With HSE06 hybrid DFT, we obtain for a substitutional carbon impurity next to an interstitial nitrogen atom in silicon (Si) (charge 0, spin 1/2, about C1 symmetry, nucleus: Si with 4 Si at 2.36 to 2.45 Å, 3.37 Å from the atom with the most spin) (remark: the isotropic part lacks core polarization) an isotropic ²⁹Si hyperfine coupling a of -71.7 MHz and an axial ²⁹Si hyperfine coupling b (A∥ = a + 2b) of 2.86 MHz.